Computed values

Compound, Symmetry, System, Method, Remark, Result
FeTi2S4, "C2/m, No. 12", -, revPBE, -, electronic density of states near the Fermi level (within about 0.2 eV) 0.516 states/eV per atom
TiSi, "Cmmm, No. 65", "(100) surface, t_film = 9.0 Å", PBE, -, electronic density of states near the Fermi level (within about 0.2 eV) 0.763 states/eV per atom
CoNi2Si6, "Immm, No. 71", "(001) surface, t_film = 11.3 Å", PBEsol, -, electronic density of states near the Fermi level (within about 0.2 eV) 0.213 states/eV per atom
Fe2O3, "R-3c, No. 167", "(0001) surface, t_film = 8.8 Å", PBEsol, -, electronic density of states near the Fermi level (within about 0.2 eV) 0.780 states/eV per atom; spin polarisation in the vicinity of the Fermi level -93.55 %; maximum spin magnetic moment on a single atom 3.421 μ_B
NbW, Cmmm, "(100) surface, 8.0 Å film", PBEsol, -, electronic density of states near the Fermi level (within about 0.2 eV) 0.993 states/eV per atom
LiPd, "P-6m2, No. 187", -, r²SCAN, -, electronic density of states near the Fermi level (within about 0.2 eV) 0.294 states/eV per atom; avg. Fermi velocity vF 7.954 10⁵ m/s
LiMnAs, "P4/nmm, No. 129", "(100) surface, t_film = 7.6 Å", PBEsol, not the ground state, electronic density of states near the Fermi level (within about 0.2 eV) 0.535 states/eV per atom; spin polarisation in the vicinity of the Fermi level -12.56 %; maximum spin magnetic moment on a single atom 2.869 μ_B
Ru2CuAl6, "C2/m, No. 12", -, PBEsol, -, electronic density of states near the Fermi level (within about 0.2 eV) 0.212 states/eV per atom
TiAl2, Cmmm, -, r²SCAN, -, electronic density of states near the Fermi level (within about 0.2 eV) 0.399 states/eV per atom
CaAl2Si2, "P-3m1, No. 164", "(11-20) surface, t_film = 6.2 Å", PBEsol, -, electronic density of states near the Fermi level (within about 0.2 eV) 0.287 states/eV per atom
InGa, "Pm-3m, No. 221", "(110) surface, t_film = 15.0 Å", LDA, doubtful, electronic density of states near the Fermi level (within about 0.2 eV) 0.391 states/eV per atom
ScNi2Si2, "I4/mmm, No. 139", -, PBEsol, -, electronic density of states near the Fermi level (within about 0.2 eV) 0.688 states/eV per atom